Simulation summary

orthorhombic Ag₂InGeSe₄ (Pmn2₁, #31) | r2SCAN+rVV10 | germanium 4s band centre (filled states only, Fermi level at zero) -9.24 eV | Ge 4p electron count per atom (filled states) 2.1 | Se 4p electron count per atom (filled states) 4.6 | selenium 4p band centre (filled states only, Fermi level at zero) -3.65 eV
FeIr2Zn (C2/m) | r2SCAN | nearest-neighbour bond length d(Fe–Ir) 2.60 Å | nearest-neighbour bond length d(Ir–Zn) 2.62 Å
monoclinic Ba₄Sr₂Au (C2/m, #12) | r2SCAN | density of states at the Fermi level with spin-orbit coupling 0.68 per eV per atom
rhombohedral Nb₄MoS₁₀ (R3m, #160) | r2SCAN+rVV10 | enthalpy of formation -1.16 eV atom⁻¹
monoclinic Ca₃BiP (C2/c, #15) | r2SCAN+rVV10 | enthalpy of formation -1.20 eV atom⁻¹
AgAl (R-3m) | r2SCAN | D(EF) 0.25 per eV per atom
monoclinic Ga₂TiF₆ (C2/m, #12) | r2SCAN+U+rVV10 | energy above the ground-state hull 200 meV per atom | density ρ 3.69 g/cm3
cubic LiBa₂PuO₆ (Fm-3m, #225) | r2SCAN | enthalpy of formation -2.83 eV atom⁻¹
orthorhombic V₁₂Rh₃Pt (Pmmm, #47) | r2SCAN | theoretical band gap including spin-orbit coupling 0.00 eV
orthorhombic AuZn₂ (Cmcm, #63) | r2SCAN | unscreened intraband plasma energy 8.36 eV | lowest principal unscreened plasma frequency 7.79 eV | lowest volume plasmon energy Ep 11.95 eV | −Re(ε)/Im(ε) at a wavelength of 633 nm 0.72 | absorptance averaged over the solar spectrum in the opaque limit 25 % | visible transmittance T_vis at a film thickness of 10 nm 22 %
cubic Si₆₄F (P-43m, #215) | r2SCAN | shear modulus 59.4 GPa | Young modulus 148 GPa | Poisson's ratio (μ) 0.25 | density ρ 2.33 g/cm3 | bulk modulus 96.8 GPa | Ranganathan–Ostoja-Starzewski anisotropy index 0.18
CaIrF6·2H2O (P21/c) | r2SCAN | Ir 5d electron count per atom (filled states) 6.4 | VBM-referenced center of mass of the occupied Ir 5d partial DOS -3.24 eV | O 2p electron count per atom (filled states) 5.1 | VBM-referenced center of mass of the occupied O 2p partial DOS -4.68 eV | H 1s electron count per atom (filled states) 0.3 | VBM-referenced center of mass of the occupied H 1s partial DOS -7.76 eV
monoclinic Ag₂Hg₂US₆ (C2/m, #12) | r2SCAN+rVV10 shifted to the HSE06 gap | real part of the refractive index for E ∥ b at 589 nm 2.18 | index of refraction at 49° to the a-axis for a wavelength of 589 nm 3.05 | refractive index at 589 nm at 37° to the c axis 3.35
In4AsS3 (I4/mmm) | r2SCAN | nearest-neighbour bond length d(In–As) 2.81 Å | nearest-neighbour bond length d(In–S) 2.81 Å
triclinic Mg₃ZnGa (P1, #1) | r2SCAN | lightness in the CIE L*a*b* color space 92 | a* (CIELAB colour) 1 | CIELAB yellow-blue coordinate b* -1 | C* value in CIELAB color space 1
orthorhombic Sr₂In₃Ge (Pmm2, #25) | r2SCAN | lightness in the CIE L*a*b* color space 76 | a* (CIELAB colour) -3 | CIELAB yellow-blue coordinate b* 4 | C* value in CIELAB color space 5